DFT results

manganese scandium oxide (Mn₂ScO₅) (Pbam) / r²SCAN+U / m_e* along c: 1.3 m₀ / electron effective mass along [010]: 4.3 m₀
CuScTeO₆ (P4₂nm) / DFT-r2SCAN / ab-plane effective electron mass: 9.4 m₀ / m_e* along c: 16 m₀